{"formula": "CoGaNiZr", "sg": "F-43m", "xc": "r²SCAN", "mean net atomic charge of Zr from Bader analysis [e]": 1.48, "mean net atomic charge of Co from Bader analysis [e]": -0.56, "mean net atomic charge of Ni from Bader analysis [e]": -0.76, "mean net atomic charge of Ga from Bader analysis [e]": -0.16}